Calculated properties

Compound, Theory, Remark, Amorphous limit of thermal conductivity (Cahill–Pohl) at room temperature [W/mK], "κ_min (Cahill-Pohl, high-T limit) [W/mK]", Longitudinal elastic wave speed [km s⁻¹], Shear wave speed [km s⁻¹]
amorphous Ta71Ti17Ge12 oxide, r2SCAN+rVV10, a learned potential made the glass, 0.77, 0.83, 4.07, 2.29
melt-quenched amorphous Zr0.84Y0.16O1.92, r2SCAN+rVV10, a learned potential made the glass, 1.1, 1.2, 5.92, 3.11
melt-quenched amorphous C0.51H0.49 (density 2.168 g/cm³), r2SCAN+rVV10, a learned potential made the glass; the glass is under strong stress, 2.1, 4.7, 12.1, 6.45
"melt-quenched amorphous SiO2-Li2O-Y2O3 (18.6 mol% Li2O and 9.6 mol% Y2O3, balance SiO2)", r2SCAN+rVV10, a learned potential made the glass, 1.1, 1.3, 5.75, 3.22
"melt-quenched amorphous Si–B (40 at.% Si and 60 at.% B, density 2.282 g/cm³)", r2SCAN+rVV10, a learned potential made the glass, 1.4, 2.0, 9.18, 5.50
melt-quenched amorphous C0.93H0.07 (density 2.508 g/cm³), r2SCAN+rVV10, a learned potential made the glass, 1.9, 4.2, 13.2, 7.77
melt-quenched amorphous Ge31Sb22Se47, r2SCAN+rVV10, a learned potential made the glass; its conductivities tend to be high, 0.32, 0.33, 2.61, 1.43
melt-quenched amorphous Ge12Se73Si15, r2SCAN+rVV10, a learned potential made the glass; its conductivities tend to be high, 0.26, 0.26, 2.20, 1.18
amorphous Si70C13H12N5 at 2.350 g/cm³, r2SCAN+rVV10, a learned potential made the glass, 1.2, 1.5, 7.92, 4.68
amorphous Si58Al42 oxynitride with 18% N, r2SCAN+rVV10, a learned potential made the glass, 1.3, 1.7, 7.40, 4.35
"melt-quenched amorphous TiO2-SiO2-Nb2O5 (39.3 mol% SiO2 and 19 mol% Nb2O5, balance TiO2)", r2SCAN+rVV10, a learned potential made the glass, 0.91, 1.0, 5.01, 2.85
"melt-quenched amorphous Ta2O5-SiO2 (37.9 mol% Ta2O5, balance SiO2)", r2SCAN+rVV10, a learned potential made the glass, 0.79, 0.85, 4.12, 2.45
"melt-quenched amorphous HfO2-ZrO2-Ta2O5-Nb2O5 (29.6 mol% ZrO2, 13 mol% Ta2O5 and 10.5 mol% Nb2O5, balance HfO2)", r2SCAN+rVV10, a learned potential made the glass, 0.90, 0.99, 4.76, 2.47
melt-quenched amorphous Ge29Sb20Se51, r2SCAN+rVV10, a learned potential made the glass; its conductivities tend to be high, 0.31, 0.32, 2.54, 1.41
melt-quenched amorphous Ag15Se60Te25, r2SCAN+rVV10, a learned potential made the glass; its conductivities tend to be high, 0.28, 0.29, 2.38, 1.22
melt-quenched amorphous Ti0.3333O0.6667, r2SCAN+rVV10, a learned potential made the glass, 1.2, 1.5, 6.55, 3.47
amorphous Ge39Se53S8, r2SCAN+rVV10, a learned potential made the glass; its conductivities tend to be high, 0.32, 0.32, 2.53, 1.42
"melt-quenched amorphous Ta2O5-SiO2-Nb2O5 (39.1 mol% Ta2O5 and 11.3 mol% Nb2O5, balance SiO2)", r2SCAN+rVV10, a learned potential made the glass, 0.76, 0.81, 4.04, 2.35
"melt-quenched amorphous Ta2O5-HfO2 (34.2 mol% Ta2O5, balance HfO2)", r2SCAN+rVV10, a learned potential made the glass, 0.82, 0.89, 4.25, 2.29
"melt-quenched amorphous SiO2-SrO-Al2O3 (37.4 mol% SrO and 7 mol% Al2O3, balance SiO2)", r2SCAN+rVV10, a learned potential made the glass, 0.87, 0.97, 4.98, 2.74
amorphous Ta71Si24Al5 oxide, r2SCAN+rVV10, a learned potential made the glass, 0.74, 0.79, 3.92, 2.28
"melt-quenched amorphous Ta2O5-SiO2-HfO2-Al2O3 (26.7 mol% SiO2, 25.2 mol% HfO2 and 8.1 mol% Al2O3, balance Ta2O5)", r2SCAN+rVV10, a learned potential made the glass, 0.81, 0.87, 4.27, 2.33
melt-quenched amorphous C0.56H0.44 (density 1.779 g/cm³), r2SCAN+rVV10, a learned potential made the glass, 1.8, 2.9, 8.98, 4.74
melt-quenched amorphous As33Ge32Se35, r2SCAN+rVV10, a learned potential made the glass; its conductivities tend to be high, 0.36, 0.37, 2.79, 1.55